Within r2SCAN, an O atom (bonded to 2 In and 1 Ga; to 2 In, 1 Ga and 1 Zn without the defect; 2.97 Å from the defect) at interstitial H (charge -1; as H on metal; nearest metals Zn at 1.8 Å, In at 1.9 Å, Zn at 2.7 Å, Ga at 2.7 Å and In at 2.8 Å) in amorphous InGaZnO4 of low density (5.24 g/cm³) (remark: such values missed their lab check; a learned potential made the glass; usually not the lowest form at this charge; includes a lasting rearrangement of the glass) is found to have a ¹⁷O quadrupole coupling C_Q (eQV_zz/h) of 2.56 MHz and a η (EFG) of 0.55.